DFT results

AuGaS2 (space group I-42d) by HSE (remark: doubtful: two programs disagree under PBEsol) -> mean atomic volume 21.2 A^3/atom